Calculated properties

Crystal  System  Method  Remark  Favored charge state at E_F = E_V of orthorhombic Hf₀.₅Zr₀.₅O₂ [e]  Lowest-formation-energy charge state at the CBM of orthorhombic Hf₀.₅Zr₀.₅O₂ [e]
O vacancy close to the o-Hf₀.₅Zr₀.₅O₂(100)/a-SiO₂ heterointerface  within orthorhombic-phase Hf₀.₅Zr₀.₅O₂ at a distance of 0.3 Å from interface 1  HISS  one site in one model; shallow levels aren't counted  2  -2